DFT results

| formula | symmetry | case | theory | result |
|---|---|---|---|---|
| rhombohedral Ni2GaGeO6 | R3 | In-for-Ga substitution (In_Ga), 1-in-4 replacement | r2SCAN meta-GGA | electronic density of states near the Fermi level (within about 0.4 eV) 0.205 states/eV per atom; spin polarization P close to the Fermi level 99.73 %; total spin moment ms of the cell 12 Bohr magnetons; largest atomic spin magnetic moment 1.466 Bohr magnetons |
| Ru3PtNi3Ge4 | P3m1 | neutral Ru-on-Ge antisite (8-fold site), 33-atom cell | HSE06 hybrid DFT | electronic density of states near the Fermi level (within about 0.4 eV) 0.521 states/eV per atom |